We ran r²SCAN on the (11-20) surface of La2PdNiSb2 (P-6m2) (9.0 Å film) and found that its surface energy is 1.05 J/m².
We ran r²SCAN on a (010)-oriented Pb4SnSTe4 surface (No. 8) (4.6 Å film) (remark: doubtful: it includes the strain energy of another functional's geometry) and found that its surface energy is 0.18 J/m².
We ran HSE on a (100)-oriented MnCu4S5 surface (No. 82) (4.0 Å film) (remark: doubtful: it includes the strain energy of another functional's geometry) and found that its surface energy is 0.33 J/m².
We ran r²SCAN on a (10-10)-oriented AuIn surface (No. 194) (14.9 Å film) and found that its surface energy is 0.65 J/m².
When the (100) surface of Mg3La2Pd2 (C2/m) (4.8 Å film) is calculated with MACE-MPA-0 (machine-learned potential), the surface energy is 0.89 J/m².
When a (11-20)-oriented Mo2CSi surface (No. 187) (8.9 Å film) is calculated with MS-B86bl (remark: doubtful: it includes the strain energy of another functional's geometry), the surface energy is 2.48 J/m².
We ran r²SCAN on a (010)-oriented Ti3Nb surface (No. 38) (9.5 Å film) and found that its surface energy is 1.93 J/m².
We ran PET-OMat-S (machine-learned potential) on the (110) surface of Cs2WBr6 (Fm-3m) (11.2 Å film) and found that its surface energy is 0.06 J/m².
When a (010)-oriented SrPtCuAl5 surface (No. 44) (10.9 Å film) is calculated with r²SCAN+D3(BJ)-ATM+SOC (remark: doubtful: it includes the strain energy of another functional's geometry), the surface energy is 1.48 J/m².
We ran LDA on a (010)-oriented MgRh3In2 surface (No. 65) (20.1 Å film) (remark: doubtful: it includes the strain energy of another functional's geometry) and found that its surface energy is 1.83 J/m².
When the (110) surface of Ta5W4Pt (P4/mmm) (6.9 Å film) is calculated with PET-OMat-S (machine-learned potential), the surface energy is 2.62 J/m².
We ran PET-OMat-S (machine-learned potential) on the (11-20) surface of ZrTiC2 (R-3m) (6.4 Å film) and found that its surface energy is 2.95 J/m².
When a (100)-oriented HfNb4N5 surface (No. 87) (7.0 Å film) is calculated with GGA-PBEsol, the surface energy is 2.00 J/m².
We ran HSE on the (11-20) surface of Ru2CoCu (P-6m2) (7.8 Å film) (remark: doubtful: it includes the strain energy of another functional's geometry) and found that its surface energy is 1.74 J/m².
When a (100)-oriented TiTaSb surface (No. 139) (6.0 Å film) is calculated with HSE (remark: doubtful: it includes the strain energy of another functional's geometry), the surface energy is 1.84 J/m².
We ran vdW-DF3-opt2 on the (110) surface of Sc2HfIr3 (P4/mmm) (8.8 Å film) (remark: doubtful: it includes the strain energy of another functional's geometry) and found that its surface energy is 2.09 J/m².
When a (110)-oriented TaAu5 surface (No. 12) (11.1 Å film) is calculated with r²SCAN+D3(BJ)-ATM (remark: doubtful: it includes the strain energy of another functional's geometry), the surface energy is 1.52 J/m².
We ran HSEsol on a (11-20)-oriented CoWP2 surface (No. 194) (8.2 Å film) (remark: doubtful: it includes the strain energy of another functional's geometry) and found that its surface energy is 2.89 J/m².
We ran PET-OMat-S (machine-learned potential) on a (100)-oriented CaPt2AlSi surface (No. 129) (8.3 Å film) and found that its surface energy is 1.00 J/m².
When the (11-20) surface of Ti2Mo3 (R-3m) (6.6 Å film) is calculated with EAM (force field), the surface energy is 1.82 J/m².
We ran LDA on a (101)-oriented PtTe surface (No. 131) (13.6 Å film) (remark: doubtful: it includes the strain energy of another functional's geometry) and found that its surface energy is 0.63 J/m².
We ran r²SCAN+D3(BJ)-ATM on a (010)-oriented V4Pd surface (No. 69) (4.2 Å film) and found that its surface energy is 2.64 J/m².
When a (10-10)-oriented BaPd2Au surface (No. 166) (8.0 Å film) is calculated with r²SCAN+SOC, the surface energy is 1.11 J/m².
We ran PET-MAD-S 1.6 (machine-learned potential) on a (100)-oriented Sb2Te3 surface (No. 43) (9.9 Å film) and found that its surface energy is 0.24 J/m².
When the (100) surface of Nb3Al2 (P4/mbm) (13.9 Å film) is calculated with HSE (remark: doubtful: it includes the strain energy of another functional's geometry), the surface energy is 2.76 J/m².
We ran AM05 on a (001)-oriented Ti2NbIn surface (No. 63) (7.1 Å film) (remark: doubtful: it includes the strain energy of another functional's geometry) and found that its surface energy is 2.07 J/m².
When a (010)-oriented RbGaP surface (No. 12) (4.0 Å film) is calculated with rMS-RPBEl (remark: doubtful: it includes the strain energy of another functional's geometry), the surface energy is 0.20 J/m².
When a (110)-oriented CrAl4 surface (No. 87) (9.1 Å film) is calculated with HISS (remark: doubtful: it includes the strain energy of another functional's geometry), the surface energy is 0.65 J/m².
We ran r²SCAN on a (11-20)-oriented Hf3ZrN3 surface (No. 160) (4.8 Å film) and found that its surface energy is 2.50 J/m².
We ran HISS on a (001)-oriented MnSi2 surface (No. 139) (7.3 Å film) (remark: doubtful: it includes the strain energy of another functional's geometry) and found that its surface energy is 1.40 J/m².
When a (100)-oriented Fe2PdNi surface (No. 139) (5.4 Å film) is calculated with HSEsol (remark: doubtful: it includes the strain energy of another functional's geometry), the surface energy is 2.11 J/m².
We ran r²SCAN+SOC on a (101)-oriented Ir3Si surface (No. 140) (10.9 Å film) (remark: doubtful: it includes the strain energy of another functional's geometry) and found that its surface energy is 2.40 J/m².